Computed values

Compound & System & Functional & Remark & ΔG° at 25 °C [kJ mol⁻¹] \\
\hline
aqueous conversion of [Sn(C2H7O7P2)(H2O)4]⁺ (roughly square pyramidal, singlet, ligand bound by 1 phosphoryl O, protonated at alcohol O and phosphoryl O ×3) to [Sn(C2H7O7P2)(H2O)3]⁺ (seesaw, singlet, ligand bound by 1 phosphoryl O, protonated at alcohol O and phosphoryl O ×3) & balanced by liquid water; ligand, in any protonation state: 1-hydroxyethane-1,1-diphosphonate & PBE0-D3(BJ)/SMD//B3LYP-D4 with no outer waters & not checked against measurements & -4.0 \\
the aqueous conversion of [La(C3H3O4)(H2O)8]²⁺ (tricapped trigonal prismatic, singlet, ligand bound by 1 carboxyl O, protonated at carboxyl O) to [La(C3H3O4)(H2O)7]²⁺ (capped square antiprismatic, singlet, ligand bound by 2 carboxyl O, protonated at carboxyl O) & balanced by liquid water; ligand, in any protonation state: malonate & LC-ωPBE-D3(BJ)/SMD//B3LYP-D4 with no outer waters & not checked against measurements & -11.8 \\
the aqueous conversion of [Mn(C3H4N2)2(H2O)5]²⁺ (pentagonal bipyramidal, sextet, ligand bound by 2 ring N, protonated at ring N ×2) to [Mn(C3H4N2)2(H2O)4]²⁺ (octahedral, sextet, ligand bound by 2 ring N, protonated at ring N ×2) & balanced by liquid water; ligand, in any protonation state: pyrazole & LC-ωPBE-D3(BJ)/SMD//B3LYP-D4 with no outer waters & not checked against measurements & -26.8 \\